{"formula": "bare (001) surface of monoclinic HfO2", "case": "surface Hf atom (bonded to 6 O, and to Cl of the adsorbate; 1.1 Å below the adsorbate-free surface's top heavy atom) beside reacted AlCl3 (split into AlCl2 (on Hf and O) and Cl (on Hf)), surface coverage 0.95 nm⁻²", "xc": "r2SCAN+rVV10", "remark": "the surface is metastable, as it has a lower form; other products may be lower", "minimum Hf–O bond length [Å]": 1.97, "length of the longest hafnium–oxygen bond [Å]": 2.37, "bond length between surface Hf and adsorbate Cl [Å]": 2.74}